{"compound": "CoSi2(111)/wurtzite AlN(000-1) coincidence interface with Si and N terminations respectively, Mn on a Si site", "system": "areal solute density 1/1.10 nm⁻², commensurate 9:13 surface cells, θ = 13.9°, ε(AlN) = 0.7%, 0.7%", "method": "r2SCAN meta-GGA", "remark": "not checked against measurements; an idealized interface, with no sites tried inside the AlN", "segregation energy from a substitutional site in bulk CoSi2 (negative if bound) (most stable site) [eV]": -1.27}
{"compound": "fluorite calcium fluoride", "system": "Pt interstitial", "method": "HSE06 hybrid DFT", "remark": "a lower state may be missing; spin-orbit coupling matters here, and is left out; less sure for a partly filled d or f shell; the host's gap may be too narrow; this method missed its lab check", "transition level above valence band (+2/+1) [eV]": 3.85, "transition level below conduction band (+2/+1) [eV]": 5.59, "transition level above valence band (+1/0) [eV]": 4.76, "transition level below conduction band (+1/0) [eV]": 4.68, "transition level above valence band (0/-2) [eV]": 6.60, "transition level below conduction band (0/-2) [eV]": 2.84}
{"compound": "wurtzite aluminum nitride", "space_group": "No. 186", "system": "Y replacing Al neighboring B replacing Al, charge +1, spin 1/2, about Cs symmetry, nucleus: Al with 4 N at 1.85 to 1.91 Å, 1.91 Å from the atom with the most spin, mean of 2 alike", "method": "PBEsol on HSE06 geometries", "remark": "the sign means little, as η is near 1", "quadrupole coupling eQVzz/h of ²⁷Al [MHz]": 4.27}
{"compound": "aluminum arsenide", "space_group": "No. 216", "system": "Mg_Al at the Al core of the 90° Shockley partial dislocation, Burgers vector 1/6⟨112⟩, line along ⟨110⟩, glide plane (111), core structure: glide set, with the double-period reconstruction, one defect per 16.1 Å of line", "method": "r2SCAN meta-GGA", "remark": "this method missed its lab check in Si; includes the potential of a charged line, which depends on the cell", "binding energy to the dislocation (positive if they attract, Fermi level at mid-gap, charge +1 at the core and -1 in the bulk) [eV]": 0.64, "binding energy to the dislocation (positive if they attract, charge -1) [eV]": 0.13}
{"compound": "an α-In2Se3-type monolayer of Ga2S2Se (S-Ga-Se-Ga-S from the bottom)", "system": "uniform polarization reversal at fixed lattice", "method": "HSE06 on r2SCAN+rVV10 geometries", "remark": "not checked against measurements; not at this method's own saddle", "switching barrier [meV per 5-atom cell]": 56.51}
{"compound": "vtms adsorbed on Al/Cu-terminated η2-CuAl(001) (axes b < c < a)", "system": "vtms: vinyltrimethylsilane, SiC5H12", "method": "r2SCAN+rVV10//rev-vdW-DF2", "remark": "the same calculation in rev-vdW-DF2 missed its lab check on binding energies", "harmonic free energy of adsorption at 10 Pa (200 °C) [eV]": -0.30, "harmonic free energy of adsorption at 10 Pa (300 °C) [eV]": -0.02, "harmonic free energy of adsorption at 10 Pa (400 °C) [eV]": 0.26}
{"compound": "a-Ir65Ti35", "system": "rapidly cooled from the liquid state", "method": "GGA-PBEsol", "remark": "a learned potential made the glass", "density of states at the Fermi level [states/(eV atom)]": 0.71}
{"compound": "dissociation of adsorbed AlH3 into AlH2* and H* on Al-terminated NiAl(100)", "method": "RPBE//rev-vdW-DF2", "activation barrier from the adsorbed reactant [eV]": 0.39, "energy of the transition state relative to the gas-phase reactant [eV]": -1.99}
{"compound": "bilayer of GaSe-type In2SeTe (Te-In-In-Se from the bottom) on GaSe-type In2SeTe (Se-In-In-Te from the bottom) in AbbA AccA stacking", "system": "stacking notation starts at the bottom, capitals mark anions", "method": "HSE06-D3(BJ) on r2SCAN+rVV10 geometries", "remark": "not checked against measurements; sensitive to the layer spacing, which this method didn't relax", "energy relative to AbbA BaaB stacking [meV per unit cell]": 159.17}
{"compound": "initially bare TiN(100), then modified (N replaced by 3 F: 8.4 per nm²)", "system": "recoil ejection of F from the surface, kick along the outward normal to the F atom, which has 1 F-Ti bond to the surface and is outermost, 0.71 nm² cell at 0 K", "method": "PBEsol on r2SCAN geometries", "remark": "not checked against measurements", "frozen-atom removal energy (to take neutral F far away with every atom frozen) [eV]": 6.75}
{"compound": "ordered Hf0.5Zr0.5O2", "space_group": "No. 7", "system": "Ta replacing Hf neighboring Si replacing Hf, polar o-phase, Hf/Zr on alternating (001) planes, q = -1, defect point group C1", "method": "PBEsol at r2SCAN's lattice", "mean distance from Si to 3 O neighbours (for the defect's Si) [Å]": 1.793}
{"compound": "Si/Ti-terminated C54-TiSi2(131) with one Ti atom at 4.6 Å depth replaced by Sn", "system": "lattice parameters a < b < c", "method": "rev-vdW-DF2", "remark": "this method missed its lab check on pure metals", "substitution energy (Sn taken from solid α-Sn, Ti returned to solid Ti) [eV]": 4.09}
{"compound": "amorphous Ga2O3", "system": "Ga atom (bonded to 4 O; 4.00 Å from the defect) at interstitial H (charge +1; as a hydroxyl; nearest metals Ga at 2.3 Å, Ga at 2.3 Å, Ga at 2.5 Å, Ga at 2.5 Å and Ga at 3.1 Å)", "method": "HSE06 on r2SCAN geometries", "remark": "such values missed their lab check; a learned potential made the glass; the sign means little, as η is near 1", "quadrupole coupling C_Q of ⁷¹Ga [MHz]": -14.3}
{"compound": "polar orthorhombic (Pca21) ZrO2 with uncompensated vacancies on 1.56% of the O sites", "system": "(001) film at +2% biaxial strain, Zr32O63 cell, uniform polarization reversal with oxygen crossing the cation planes, through Pbcm", "method": "GGA-PBEsol", "remark": "the same calculation in r2SCAN+rVV10 missed its lab check; real films switch at far lower fields", "intrinsic coercive field from the path's steepest slope (forward) [MV/cm]": 12.9, "intrinsic coercive field from the path's steepest slope (backward) [MV/cm]": 12.9}
{"compound": "additional Cl atom in a-TiSi", "system": "in one cell, at the highest saddle of the easiest endless path, with nearby atoms Ti 2.22, Ti 2.43, Si 2.53, Ti 2.75 Å away", "method": "r2SCAN meta-GGA", "remark": "a learned potential made the glass", "Bader charge of Cl [e]": -0.88, "rough partial volume of Cl [Å³]": 27.7, "largest displacement of a host atom (one of Si) [Å]": 1.04}
{"compound": "bare Ag(111) slab", "system": "adsorbed product of the step N2H4 → NHNH2* + H* (N2H4 dissociates at a bond to H), adsorbed at an areal density of 0.87/nm²", "method": "r2SCAN on r2SCAN+rVV10 geometries", "remark": "the product may have lower forms", "work function with the adsorbate [eV]": 3.87}
{"compound": "a-In–Ga–Zn–O with cation ratio In:Ga:Zn = 5:1:6", "system": "O atom (bonded to 2 In and 1 Zn; to 3 In and 1 Zn without the defect; 2.94 Å from the defect) at an O vacancy holding one H (charge +1; as H on metal; the missing O was bonded to 1 In and 2 Zn; nearest metals Zn at 1.9 Å, Zn at 2.0 Å, In at 2.3 Å, Zn at 2.8 Å and Zn at 3.1 Å)", "method": "LAK on r2SCAN geometries", "remark": "such values missed their lab check; a learned potential made the glass; includes a lasting rearrangement of the glass", "quadrupole coupling C_Q of ¹⁷O [MHz]": 2.20}
{"compound": "a-Ru45Al30N25", "system": "rapidly cooled from the liquid state", "method": "GGA-PBEsol", "remark": "its elements have begun to separate, so it may depend on the cell's size; not fully relaxed; a learned potential made the glass", "density of states at the Fermi level [states/(eV atom)]": 0.56}
{"compound": "tantalum aluminum carbide Ta2AlC", "space_group": "No. 194", "system": "N bound to the C vacancy, N adjacent to 6 Ta", "method": "r2SCAN meta-GGA", "Bader charge of N [e]": -1.76, "Bader volume of N [Å³]": 9.8}
{"compound": "amorphous In-Zn-O with In:Zn = 2:1", "system": "O atom (bonded to 3 In; 3.04 Å from the defect) at an O vacancy holding one H (charge +1; as H on metal; the missing O was bonded to 3 In; nearest metals In at 2.0 Å, In at 2.3 Å, In at 3.4 Å, In at 3.6 Å and In at 3.8 Å)", "method": "LAK on r2SCAN geometries", "remark": "such values missed their lab check; a learned potential made the glass", "quadrupole coupling C_Q of ¹⁷O [MHz]": 4.99}
{"compound": "monoclinic HfO2", "space_group": "P21/c", "system": "C on O's site next to Sn on Hf's site, on the O site with 3 Hf neighbours at a mean 2.08 Å, net spin 0 μB at charge +2 and 1 μB at charge +1, in a metastable form at charge +2", "method": "HSE06 hybrid DFT", "remark": "a lower electronic state was found; one charge is never the lowest (negative U); such values missed their lab check", "emission width at 0 K (electron capture at charge +2) [eV]": 0.56}
{"compound": "amorphous Ga-Zn-O with Ga:Zn = 2:1", "system": "Ga atom (with a share of the trapped electrons; neighbours O at 1.86, 1.88 and 2.03 Å; nearest metal Ga at 2.39 Å; 1.89 Å from the defect) at an O vacancy (charge 0; the missing O was bonded to 3 Ga; nearest metals Ga at 1.4 Å, Ga at 1.9 Å, Ga at 2.7 Å, Zn at 3.2 Å and Ga at 3.5 Å)", "method": "LAK on r2SCAN geometries", "remark": "such values missed their lab check; a learned potential made the glass; the sign means little, as η is near 1", "quadrupole coupling C_Q of ⁷¹Ga [MHz]": -32.2, "field-gradient asymmetry η": 0.95}
{"compound": "clean GaN(10-10) surface", "system": "Si atom (bonded to 2 H and 2 I) of intact adsorbed SiH2I2, adsorbed at an areal density of 1.01/nm²", "method": "r2SCAN ΔSCF on r2SCAN+rVV10 geometries", "remark": "not checked against measurements; at best metastable, as a reacted form is lower", "initial-state part of the Si 2p3/2 shift (relative to Si bonded to 2 H and 2 I in gaseous SiH2I2) [eV]": 1.04}
{"compound": "Si2N2O", "space_group": "Cmc21", "system": "Al on Si's site next to P on Si's site, in its lowest form at each charge", "method": "r2SCAN meta-GGA", "remark": "the pair may not be bound; not checked against measurements", "transition level above valence band (0/-2) [eV]": 4.65, "pressure coefficient of the transition level's height above the valence band (0/-2) [meV/GPa]": 51, "pressure coefficient of the transition level's depth below the conduction band (0/-2) [meV/GPa]": 15}
{"compound": "adsorbate-free Cu(100)", "system": "one impact of a neutral 50 eV Ar atom, incidence: normal, impact parameters: 0.95 Å and 1.75 Å (two first-layer Cu atoms), slab temperature: 0 K, depth origin: topmost host atom, positive downward", "method": "r2SCAN molecular dynamics", "remark": "one trajectory, not a mean", "kinetic energy of the projectile (at 22.8 fs) [eV]": 22.94, "kinetic energy of the projectile (at 29.3 fs) [eV]": 17.79, "kinetic energy of the projectile (at 103.9 fs) [eV]": 0.97, "kinetic energy of the projectile (at 185.5 fs) [eV]": 1.23, "kinetic energy of the projectile (at 242.4 fs) [eV]": 1.22, "kinetic energy of the projectile (at 327.8 fs) [eV]": 1.17}
{"compound": "elementary step CHCHCCHCHCHCC* + * → CHCHCCCHCHCC* + H* on Rh(100)", "method": "r2SCAN+rVV10//rev-vdW-DF2", "remark": "the same calculation in rev-vdW-DF2 missed its lab check; a much lower path may exist", "activation barrier from the adsorbed reactant [eV]": 1.25}
{"compound": "Ir", "space_group": "Fm-3m", "system": "Cu-O pair (Cu on Ir's site and O off-centre on a vacant Ir site), 108-site supercell, 3.34 Å apart, on lattice sites 3.85 Å apart, sharing 2 host neighbours, O beside 3 Ir", "method": "RPBE on rescaled r2SCAN geometries", "remark": "the same calculation in r2SCAN missed its lab check on indium's pairs in Cu and Ag; may include binding to the vacancy beside O", "binding energy (positive if they attract) [eV]": -0.006}
{"compound": "amorphous In-Ga oxide (In:Ga = 1:1)", "system": "O atom (bonded to 1 In and 2 Ga at 1.83 to 2.31 Å), defect-free, quenched sample 8", "method": "r2SCAN with semicore states", "remark": "such values missed their lab check; a learned potential made the glass", "quadrupole coupling C_Q of ¹⁷O [MHz]": 4.07}
{"compound": "near-interface O vacancy in SiO2/Si(001)", "system": "5.9 Å into the amorphous SiO2 from interface 1, total charge 0, reaction: Si-Si + a free H atom → Si• + H-Si, or a bridge of H", "method": "r2SCAN+rVV10", "remark": "one path at one site in one model; more than one step, with one saddle converged; r2SCAN's zero-point terms may not suit the hybrids; not checked against measurements", "energy of the transition state relative to the neutral site alone and a free H atom [eV]": 0.03}
{"compound": "a-In–Ga–Zn–O with cation ratio In:Ga:Zn = 1:2:1", "system": "In atom (bonded to 6 O at 2.18 to 2.28 Å), pristine, quenched model 6", "method": "LAK on r2SCAN geometries", "remark": "such values missed their lab check, which had only other elements; a learned potential made the glass", "quadrupole coupling C_Q of ¹¹⁵In [MHz]": 148}
{"compound": "amorphous In2O3", "system": "O atom (bonded to 4 In; 3.20 Å from the defect) at an O vacancy with one H 2.8 Å away (charge -1; as H on metal; the missing O was bonded to 4 In; the metals nearest to the vacant site are In at 1.8 Å, In at 2.1 Å, In at 2.1 Å, In at 2.6 Å and In at 3.7 Å)", "method": "r2SCAN meta-GGA", "remark": "such values missed their lab check; a learned potential made the glass; it may ionize in a larger cell; metals trap two of the electrons, and in HSE06 such forms are almost never as stable as charge +1", "quadrupole coupling C_Q of ¹⁷O [MHz]": -2.04, "field-gradient asymmetry η": 0.73}
{"compound": "zinc blende indium(III) arsenide", "system": "Nb replacing In, net charge +1, 1 unpaired e⁻, 1E20 defects/cc, free-carrier scattering omitted", "method": "HSE06 (partly with r2SCAN force constants) + T-matrix and Boltzmann transport", "remark": "the same calculation in r2SCAN missed its lab check on dopants that give free carriers; the defect's scattering is probably a little low; leaves out scattering by the defect's spin or reorientation; from a small supercell, whose images affect the defect strongly", "lattice thermal conductivity at 200 K [W/(m K)]": 23.6, "lattice thermal conductivity at 400 K [W/(m K)]": 13.1, "lattice thermal conductivity at 600 K [W/(m K)]": 8.86}